First-principles data

[BEEF-vdW] tetragonal BaAl₂S₄(100) in #97, film 3.8 angstroms in thickness (remark: doubtful: it includes the strain energy of another functional's geometry): surface formation energy = 0.30 J/m2
[DD-r²SCANH] CaAl2O4 in P21/m: calculated largest eigenvalue gap in the neighborhood of the Fermi level = 8.695 eV, calculated ε(lowest unoccupied) − ε(highest occupied) = 8.695 eV